First-principles data

PBE run on YRuBi (space group F-43m) finished: enthalpy of formation = -0.3 eV per atom